Simulation summary

compound	system	method	remark	result
rutile TiO2 with 2 Ti replaced by Al and 1 oxygen vacancy in a supercell of 16 formula units	lowest arrangement found, (101) film strained 50% of the way to the lattice of SnO2, space group P1	DD-PBE0 on r²SCAN+rVV10 geometries	not checked against measurements; the rutile cell can't hold a distortion that may lower it; for one orientation of the dopants	theoretical band gap 3.47 eV
polar orthorhombic (Pca21) HfO2 with Y on 6.25% of the cation sites and compensating vacancies on 1.56% of the O sites	(111) film at 0% biaxial strain, one quasi-random Hf30Y2O63 cell	HSE06 on r²SCAN+rVV10 geometries	not checked against measurements	theoretical band gap (counting any defect levels) 4.94 eV
wurtzite AlN with Zn on 12.5% of the cation sites and Hf on 12.5% of the cation sites	stress-free, one quasi-random Al36Zn6Hf6N48 cell, lowest unconstrained path found for polarization reversal in 48 formula units	HSE06 on r²SCAN+rVV10 geometries	-	theoretical band gap (at the transition state) 2.94 eV
a parallel bilayer of PtSe2 on HfSe2 in AbC AbC stacking	sites lettered from the bottom, anions in capitals, strained to a common lattice	HSE06 on r²SCAN+rVV10 geometries	not checked against measurements	theoretical band gap 1.12 eV
wurtzite GaN	(0001) film at -1% biaxial strain	G0W0@r²SCAN on r²SCAN+rVV10 geometries	the same calculation in HSE06 missed its lab check	theoretical band gap 3.67 eV
rutile phase of TiO2	(101) film strained 25% of the way to the lattice of RuO2, space group P21/c	HSE06 on r²SCAN+rVV10 geometries	not checked against measurements	theoretical band gap 3.41 eV
Pca2₁ Hf0.5Zr0.5O2 with 3.12% Ga on cation sites and 1.56% F on anion sites	stress-free, one quasi-random Zr16Hf15GaO63F cell, lowest unconstrained path found for polarization reversal in 32 formula units	HSE06 on r²SCAN+rVV10 geometries	-	theoretical band gap (at the transition state) 5.89 eV
rutile TiO2 with 2 Al for Ti and 1 O vacancy in 16 formula units	lowest arrangement found, (101) film clamped to the lattice of RuO2, space group P1	HSE06 on r²SCAN+rVV10 geometries	not checked against measurements; the rutile cell can't hold a distortion that may lower it; for one orientation of the dopants	theoretical band gap 3.55 eV
La-substituted wurtzite GaN (16.7% cation-site substitution)	(0001) film at -2% biaxial strain, one quasi-random Ga40La8N48 cell	r²SCAN+rVV10	the same calculation in HSE06 missed its lab check	theoretical band gap (counting any defect levels) 1.66 eV
Y-doped m-Hf0.25Zr0.75O2 (P21/c), 12.5 cat% Y, with 3.12% compensating O vacancies	stress-free, one quasi-random Zr21Hf7Y4O62 cell	DFT (PBEsol)	not checked against measurements	theoretical band gap (counting any defect levels) 3.57 eV
antipolar orthorhombic (Pbca) Hf0.5Zr0.5O2 where Y occupies 6.25% of the cation sites and the O sublattice has 1.56% compensating and 3.12% uncompensated vacancies	stress-free, one quasi-random Hf15Zr15Y2O61 cell	DFT (PBEsol)	not checked against measurements	theoretical band gap (counting any defect levels) 0.72 eV
polar orthorhombic (Pca21) ZrO2 with Sm on 6.25% of the cation sites and compensating vacancies on 1.56% of the O sites	stress-free, one quasi-random Zr30Sm2O63 cell	HSE06 hybrid DFT	not checked against measurements; 4f levels left out	theoretical band gap (counting any defect levels) 4.88 eV
t-ZrO2:Mg (P42/nmc) with 3.12% Mg on the cation sublattice and 1.56% charge-compensating V_O on the O sublattice	clamped to the polar phase's (001) plane at -2% biaxial strain, in its own lowest orientation, one quasi-random Zr31MgO63 cell	HSE06 on r²SCAN+rVV10 geometries	not checked against measurements	theoretical band gap (counting any defect levels) 5.55 eV
Pca2₁ HfO2 with 3.12% Ca on cation sites, compensated by vacancies on 1.56% of O sites	(001) film at +3% biaxial strain, one quasi-random Hf31CaO63 cell	HSE06 on r²SCAN+rVV10 geometries	not checked against measurements	theoretical band gap (counting any defect levels) 5.14 eV
two-layer vdW heterostructure stacked AbA CaC with MoSe2 beneath H-WSTe (S-W-Te from the bottom)	sites lettered from the bottom, anions in capitals, strained to a common lattice	optB86b-vdW	not checked against measurements	theoretical band gap 0.60 eV
polar orthorhombic (Pca21) Hf0.5Zr0.5O2 with Cr on 18.8% of the cation sites and compensating vacancies on 4.69% of the O sites	stress-free, one quasi-random Hf13Zr13Cr6O61 cell	HSE06 hybrid DFT	not checked against measurements	theoretical band gap (counting any defect levels) 3.87 eV
polar orthorhombic (Pca21) ZrO2 with Y on 12.5% of the cation sites and Mo on 6.25% of the cation sites	stress-free, one quasi-random Zr26Y4Mo2O64 cell	HSE06 on r²SCAN+rVV10 geometries	not checked against measurements	theoretical band gap (counting any defect levels) 3.12 eV
polar orthorhombic (Pca21) HfO2	(111) film at 0% biaxial strain, uniform polarization reversal with the polar and spacer layers swapping roles	HSE06 on r²SCAN+rVV10 geometries	another path to the same state is lower	theoretical band gap (at the transition state) 6.55 eV
Ti-doped t-ZrO2 (P42/nmc, 6.25% Ti on cation sites)	clamped to the polar phase's (111) plane at +1% biaxial strain, in its own lowest orientation, one quasi-random Zr30Ti2O64 cell	HSE06 on r²SCAN+rVV10 geometries	not checked against measurements	theoretical band gap (counting any defect levels) 5.10 eV
monoclinic (P21/c) Hf0.5Zr0.5O2 with Gd on 6.25% of the cation sites and compensating vacancies on 1.56% of the O sites	clamped to the polar phase's (111) plane at +3% biaxial strain, in its own lowest orientation, one quasi-random Hf15Zr15Gd2O63 cell	HSE06 on r²SCAN+rVV10 geometries	not checked against measurements; 4f levels left out	theoretical band gap (counting any defect levels) 5.35 eV
layered hexagonal phase of AlN containing magnesium at 33.3% and tantalum at 16.7% of the cation sites, constrained to stay flat	stress-free, one quasi-random Al24Mg16Ta8N48 cell	HSE06 on r²SCAN+rVV10 geometries	this method missed its lab check	theoretical band gap (counting any defect levels) 2.30 eV
germanium-doped ZrO2 in the polar Pca2_1 phase, Ge on 6.25% of cation sites	(111) film at -1% biaxial strain, one quasi-random Zr30Ge2O64 cell	DFT (PBEsol)	not checked against measurements	theoretical band gap (counting any defect levels) 3.67 eV
t-Hf0.5Zr0.5O2:Mg (P42/nmc) with 6.25% Mg on the cation sublattice and 3.12% charge-compensating V_O on the O sublattice	clamped to the polar phase's (111) plane at +2% biaxial strain, in its own lowest orientation, one quasi-random Hf15Zr15Mg2O62 cell	HSE06 on r²SCAN+rVV10 geometries	not checked against measurements; the tetragonal cell is distorted, and is tetragonal only on average	theoretical band gap (counting any defect levels) 5.60 eV
(Nd, F) co-doped rutile TiO2 with 1 Nd replacing Ti and 1 F replacing O in 8 formula units	lowest arrangement found, stress-free, space group P1	HSE06 on r²SCAN+rVV10 geometries	not checked against measurements; the rutile cell is partly reconstructed; 4f levels left out	theoretical band gap 4.22 eV